Within r²SCAN, an O vacancy with added 2 H near the interface of orthorhombic Hf0.5Zr0.5O2(100) on amorphous SiO2 (1.8 Å into the orthorhombic Hf0.5Zr0.5O2 from interface 1) (remark: one site in one model; the same calculation in HSE06 missed its lab check) is found to have a trap level Et(0/-1) referenced to EV of orthorhombic Hf0.5Zr0.5O2 of 4.35 eV, a trap level Et(0/-2) referenced to EV of orthorhombic Hf0.5Zr0.5O2 of 4.34 eV and a trap level Et(-1/-2) referenced to EV of orthorhombic Hf0.5Zr0.5O2 of 4.34 eV. a (V_O + 2H) defect near the interface of orthorhombic Hf0.5Zr0.5O2(100) on an amorphous Al2O3 layer (depth in a-Al2O3 = 0.0 Å, relative to interface 1) was studied in TASK (remark: one site in one model; the passivant doesn't stay bonded at the defect; a nearby site is lower; a lower state of another sort isn't counted; its depth differs with its charge; the same calculation in HSE06 missed its lab check), where its trap level Et(+4/+2) referenced to EV of orthorhombic Hf0.5Zr0.5O2 equals 1.98 eV.